{"formula": "α-cristobalite SiO2(101) surface with 4.9 single silanols/nm²", "case": "etch step (*O)SiCl3 + HF(g) → *OH + SiCl3F(g) (HF breaking the last Si-O back bond; once the site has reacted with 2 HCl), simulation box with 1.63 nm² in-plane area", "xc": "transition-state theory on RPBE//r2SCAN+rVV10", "remark": "r2SCAN+rVV10 missed its lab check on barriers", "log10 of the rate of crossing the barrier in s⁻¹ (from the gas at 1 Torr, per free site, 25 °C)": -21.4, "log10 of the rate of crossing the barrier in s⁻¹ (from the gas at 1 Torr, per free site, 250 °C)": -11.3, "log10 of the rate of crossing the barrier in s⁻¹ (from the gas at 1 Torr, per free site, 600 °C)": -5.8, "log10 of the rate constant of crossing the barrier in s⁻¹ (from the adsorbed state, 25 °C)": -13.6}
{"formula": "β-Si3N4(0001) with Cl and NH coverages of 6.0 and 6.0 nm⁻²", "case": "etch step (*N)SiCl3 + Cl2(g) → *NCl + SiCl4(g) (Cl2 breaking the last Si-N back bond; once the site has reacted with 2 HCl), simulation box with 1.50 nm² in-plane area", "xc": "transition-state theory on HSE06-D3(BJ)//r2SCAN+rVV10 with a ωB97M-V cluster correction", "remark": "r2SCAN+rVV10 missed its lab check on barriers; a lower path may exist; includes the strain of a crowded layer", "log10 of the rate of crossing the barrier in s⁻¹ (from the gas at 1 Torr, per free site, 25 °C)": -42.0, "log10 of the rate of crossing the barrier in s⁻¹ (from the gas at 1 Torr, per free site, 250 °C)": -23.0, "log10 of the rate of crossing the barrier in s⁻¹ (from the gas at 1 Torr, per free site, 600 °C)": -12.7, "log10 of the rate constant of crossing the barrier in s⁻¹ (from the adsorbed state, 25 °C)": -35.8, "log10 of the rate constant of crossing the barrier in s⁻¹ (from the adsorbed state, 250 °C)": -15.5}
{"formula": "H-terminated Si(001)-(2×1)", "case": "reaction CH3(g) + H* → CH4(g) (abstraction by a radical) at a surface Si atom, simulation box cross-sectional area: 2.36 nm2", "xc": "transition-state theory on RPBE//r2SCAN+rVV10", "remark": "r2SCAN+rVV10 missed its lab check on barriers", "log10 of the rate of crossing the barrier in s⁻¹ (from the gas at 1 Torr, per free site, 400 °C)": 3.6, "log10 of the rate of crossing the barrier in s⁻¹ (from the gas at 1 Torr, per free site, 600 °C)": 3.9, "log10 of the rate of crossing the barrier in s⁻¹ (from the gas at 1 Torr, per free site, 800 °C)": 4.2, "log10 of the rate of crossing the barrier in s⁻¹ (from the gas at 1 Torr, per free site, 1000 °C)": 4.4}
{"formula": "Br/Ge(111) at a coverage of one Br on every top-layer Ge atom", "case": "etch step Br2(g) → Br (on a further Br) + Br (on the site's neighbour Br and a further Br), with none of the surface's bonds parted (the first reaction of Br2 near the Ge-Ge back bond of (*Ge)3GeBr), simulation box with 1.25 nm² in-plane area", "xc": "transition-state theory on HSE06-D3(BJ)//r2SCAN+rVV10 with a ωB97M-V cluster correction", "remark": "r2SCAN+rVV10 missed its lab check on barriers; a lower path may exist; another bond may react more easily", "log10 of the rate of crossing the barrier in s⁻¹ (from the gas at 1 Torr, per free site, 25 °C)": -45.2, "log10 of the rate of crossing the barrier in s⁻¹ (from the gas at 1 Torr, per free site, 250 °C)": -25.0, "log10 of the rate of crossing the barrier in s⁻¹ (from the gas at 1 Torr, per free site, 600 °C)": -14.0, "log10 of the rate constant of crossing the barrier in s⁻¹ (from the adsorbed state, 25 °C)": -37.7, "log10 of the rate constant of crossing the barrier in s⁻¹ (from the adsorbed state, 250 °C)": -16.4}